Calculated properties

[DFT (LDA)] monoclinic IrPS3Se (C2/m, No. 12), 2D form, 1 layer: VBM depth below vacuum = 5.79 eV
[DFT-r2SCAN] monoclinic LaSe2 (lanthanum diselenide) (P2_1/c, No. 14), (001) facet, 12.6 Å film: VBM depth below vacuum = 4.94 eV
[GAM] Hg3ZnSe4 (I-42m), (100) surface, 6.0 Å film: VBM depth below vacuum = 5.70 eV
[rVV10] monoclinic Sb4STe5 (C2/m, No. 12), 2D form, 2 layers: VBM depth below vacuum = 5.01 eV
[BEEF-vdW] rhombohedral AcOH(10-10) (R-3m, No. 166), 4.8 Å film: VBM depth below vacuum = 4.00 eV
[r²SCAN+D3(BJ)] trigonal TeAsCl (P3m1, No. 156), 2D form, 1 layer (remark: doubtful): VBM depth below vacuum = 5.51 eV
[DFT-PBEsol] high-pressure uranic oxide(100), 13.0 Å film: VBM depth below vacuum = 6.98 eV
[HSE12s] LaSeO3F (P21/m), (010) surface, 3.7 Å film: VBM depth below vacuum = 7.03 eV
[DFT-PBEsol] tetragonal MgCd2Hg2Se5(100) (I-4m2, No. 119), 6.5 Å film: VBM depth below vacuum = 5.41 eV
[DFT-r2SCAN] gamma-manganese(IV) oxide(001) (C2/m, No. 12), 6.0 Å film (remark: not the ground state): VBM depth below vacuum = 7.28 eV
[DFT-r2SCAN] orthorhombic BaCu2HfSe4(100) (I222, No. 23), 12.6 Å film: VBM depth below vacuum = 5.38 eV
[DFT-PBEsol] monoclinic CdZn3S3Te(010) (Cm, No. 8), 5.9 Å film: VBM depth below vacuum = 5.73 eV
[DFT-HSE06] trigonal Sn2NiF6 (P-3, No. 147), 2D form, 1 layer: VBM depth below vacuum = 7.70 eV
[DFT-PBEsol] HfSnPtSe6, 2D form: VBM depth below vacuum = 5.69 eV
[DFT (LDA)] RhAsS (Pca21), (010) surface, 5.8 Å film: VBM depth below vacuum = 5.14 eV
[DFT-PBEsol] trigonal Ga3AlPAs3(11-20) (P3m1, No. 156), 4.0 Å film: VBM depth below vacuum = 5.66 eV